We ran GGA-PBEsol on La₃Y₂Si₂O₁₂ (space group C2/m, no. 12) and found that its formation energy per atom is -3.21 eV atom⁻¹.